First-principles data

1. H2(a) + Cl(a) → HCl(a) + H(a) on Ru(0001): r2SCAN+rVV10//rev-vdW-DF2 (remark: the same calculation in rev-vdW-DF2 missed its lab check; probably too high; only an estimate, as no saddle converged) activation barrier from the separately adsorbed reactants 1.67 eV
2. reaction Mo((CH3)3CN)2Cl2* + Al* → Mo((CH3)3CN)2Cl* + AlCl* on Mo(110): r2SCAN+rVV10//rev-vdW-DF2 (remark: the same calculation in rev-vdW-DF2 missed its lab check; the barrier may be far too high, as the path may not begin at the reactant's lowest pose; an earlier saddle may be higher) activation barrier from the separately adsorbed reactants 0.58 eV